ordered Ti2Sn0.5Ge0.5O6 (No. 21) by r2SCAN meta-GGA (remark: doubtful: it includes the strain energy of another functional's geometry) -> excess enthalpy over a mechanical mixture of C222 Ti2SnO6 and C222 Ti2GeO6 2.892 meV/atom